Computed values

We ran PET-OMAD-S (machine-learned potential) on Tc2Al [I4/mmm] (-0.75% uniaxial strain along [001]) and found that its E_strain is 0.256 meV per atom and its uniaxial stress (tension positive) is -0.825 GPa.